Computed values

L12 PdCu3 in Pm-3m, (311) surface, 4.4 Å film by DFT-r2SCAN → average nearest-neighbor distance ⟨dNN⟩ 2.462 Å, extent of the slab's atomic coordinates along the surface normal 3.285 Å, minimum nearest-neighbour distance 2.432 Å
α-NiMoO4 in C2/m, In substituting for Ni (site 2 of 2), 1 in 4 by DFT-r2SCAN → ΔE_sub 0.24 eV
cubic ordered CsCl0.75Br0.25 in Pm-3m, cubic, Se incorporated on the Br sublattice (Se_{Br}), 1 in 4 by DFT-r2SCAN → ΔE_sub 3.23 eV
cubic NbMnCoGa (110) surface in F-43m, cubic, 6.2 Å film by DFT (LDA) → density of states within about 0.2 eV of the Fermi energy 0.929 states/eV per atom, spin polarisation in the vicinity of the Fermi level -27.77 %, largest atomic spin magnetic moment 2.931 μB
monoclinic Pt4SSe4Te3 in Pm, monoclinic, neutral Pt vacancy defect (v_{Pt}) (site 4 of 4), 24-atom cell, from the pure elements by rev-vdW-DF2 (remark: doubtful: it includes the strain energy of another functional's geometry) → defect formation enthalpy ΔHf 2.30 eV
tetragonal Mg2Ir5AlB2 in P4/mbm, tetragonal, Pt incorporated on the Ir sublattice (Pt_{Ir}) (4-fold site), 1 in 20 by mBEEF (remark: doubtful: it includes the strain energy of another functional's geometry) → ΔE_sub -0.18 eV
hexagonal MoGe2 (molybdenum digermanide) in P6222, hexagonal by AM05 (remark: doubtful: it includes the strain energy of another functional's geometry) → heat of formation -0.17 eV/atom
tetragonal Sr4Au2N in I4/mmm, tetragonal, neutral N vacancy defect (v_{N}), 35-atom cell by DFT-PBEsol → density of states within about 0.4 eV of the Fermi energy 0.523 states/eV per atom